Simulation summary

Ti substituting for one W atom at a depth of 5.1 Å in Si-terminated tetragonal WSi$_{2}$(112) by RPBE on rescaled rev-vdW-DF2 geometries (remark: the same calculation in rev-vdW-DF2 missed its lab check on pure metals) → substitution energy (Ti taken from solid Ti, W returned to solid W) -0.27 eV
outward migration of carbon at Ta(110), 1.6 C atoms/nm², from the lowest-energy site at a depth of 2.15–4.3 Å to the lowest-energy site within 2.15 Å below the surface by rev-vdW-DF2 → overall barrier (without zero-point energy) 1.94 eV, zero-point correction to the barrier -0.04 eV, rate prefactor (300 °C) 9.1e+12 s⁻¹
wurtzite AlN (P63mc), O on N's site, charge 0, spin 1/2, about Cs symmetry, nucleus: Al with 4 N at 1.87 to 1.90 Å, 3.12 Å from the atom with the most spin, mean of 2 alike by DD-PBE0 on HSE06 geometries (remark: this charge is never the stable one) → quadrupole coupling eQVzz/h of ²⁷Al 2.11 MHz, net spin on the atom (in its Voronoi cell) 0.012 electrons
gaseous MgF2, name: magnesium difluoride by CCSD(T)//ωB97X-D3(BJ) → vertical ionization energy 13.96 eV
amorphous SiO2 with 4.1 OH per nm², reaction O-H* + Si(OH)(OtBu)3 → O-Si(OtBu)3* + H2O (Si(OH)(OtBu)3 = tris(tert-butoxy)(hydroxy)silane), 1.45 nm² cell, gas at 10 Pa by transition-state theory on HSE06-D3(BJ)//r²SCAN+rVV10 (remark: r2SCAN+rVV10 missed its lab check on sticking probabilities; one patch of a glass that a learned potential made; the slab has a lower form; with estimated vibrations) → log10 of the rate constant of the reaction from the adsorbed state in s⁻¹ (250 °C) -3.9
gaseous Mn(OAc), name: (acetato)manganese by ωB97M-V//ωB97X-D3(BJ) (remark: not checked against measurements) → vertical ionization energy 7.18 eV, adiabatic ionization energy 6.94 eV, vertical electron affinity 0.80 eV, adiabatic electron affinity 0.90 eV, anion vertical detachment energy 1.32 eV
gas-phase reaction Mo(CO)5(N2) → Mo(CO)4(N2) + CO by PBE0-D3(BJ) → Mo-C distance to the leaving ligand in the reactant 2.049 Å, total Wiberg-Mayer bond order to the leaving ligand 0.80, relaxed force constant of the bond that breaks 201 N/m, Bader charge on the leaving ligand in the reactant -0.23 e, electronic dissociation energy to unrelaxed fragments 188 kJ/mol
the gas-phase dissociative ionization e⁻ + Hf(OMe)3(SMe) → Hf(OMe)2(SMe) + OCH3⁺ (rearranged) + 2 e⁻ by r²SCAN-D4//ωB97X-D3(BJ) (remark: not checked against measurements) → thermochemical threshold energy at 0 K 12.41 eV